First-principles data

YNbSi [I4/mmm], (100) surface, 3.9 Å film | vdW-DF2 | WF: 2.9 eV
Al1 Ga1 Hf1 [P4/nmm, No. 129], (100) surface plane, 3.8 Å slab | PBEsol | WF: 4.2 eV